Calculated properties

Measurements on Pt0.3Ni0.7 (alloy, Fm-3m) find a formation enthalpy of -7.811 kJ/mol (298 K, solid solution, from solid Pt and Ni). Within PET-OMat-S (machine-learned potential), Pt₃Ni₇ in C2/m, monoclinic is found to have a formation energy from the elements of -0.08 eV atom⁻¹. Within MACE-MPA-0 (machine-learned potential), Co₃Ag₂Cu₂ in R3m, rhombohedral is found to have a formation energy from the elements of 0.25 eV atom⁻¹. SrZn₁₁ in I4₁/amd, tetragonal was studied in DFT-LDA (remark: doubtful: it includes the strain energy of another functional's geometry), where its formation energy from the elements equals -0.14 eV atom⁻¹. Within DFT (PBEsol), Pd5Se2 in C2/c is found to have a formation energy from the elements of -0.20 eV atom⁻¹. Ba₆Ni₅O₁₅ in R32, rhombohedral was studied in r2SCAN meta-GGA, where its formation energy from the elements equals -2.03 eV atom⁻¹. A two-dimensional structure of CoPt₃Se₈ in R3̄m, rhombohedral (1L) was studied in r2SCAN+rVV10, where its formation energy from the elements equals -0.28 eV atom⁻¹. Y₃ScPd₈Cu₄ in Immm, orthorhombic was studied in BEEF-vdW (remark: doubtful: it includes the strain energy of another functional's geometry), where its formation energy from the elements equals -0.64 eV atom⁻¹. Within BEEF-vdW, InLaGa in P6̄2m, hexagonal is found to have a formation energy from the elements of -0.55 eV atom⁻¹. Within HSE06 hybrid DFT, Mg₄Au₃In in R3̄m, rhombohedral (remark: doubtful: it includes the strain energy of another functional's geometry) is found to have a formation energy from the elements of -0.46 eV atom⁻¹. Within DFT (PBEsol), Mn5Fe5Ga2 in C2/m (remark: doubtful) is found to have a formation energy from the elements of -0.06 eV atom⁻¹. Within DFT (PBEsol), BaAu₂SnSe₄ in I222, orthorhombic is found to have a formation energy from the elements of -0.68 eV atom⁻¹. Within r2SCAN+SOC, PbSnSSe in Cm, monoclinic (remark: doubtful: it includes the strain energy of another functional's geometry) is found to have a formation energy from the elements of -0.48 eV atom⁻¹. CsTl₂NbTe₄ in I4̄2m, tetragonal was studied in DFT (PBEsol), where its formation energy from the elements equals -0.42 eV atom⁻¹. Within SevenNet-0 (machine-learned potential), Ta₂VMn₃ in P6₃/mmc, hexagonal is found to have a formation energy from the elements of -0.28 eV atom⁻¹. CaIrAl₃Ga₃ in P4mm, tetragonal was studied in SCAN+rVV10 (remark: doubtful: it includes the strain energy of another functional's geometry), where its formation energy from the elements equals -0.51 eV atom⁻¹. Co3NiAu2Cu2N2 in Fmmm was studied in DFT-LDA (remark: doubtful: it includes the strain energy of another functional's geometry), where its formation energy from the elements equals -0.11 eV atom⁻¹.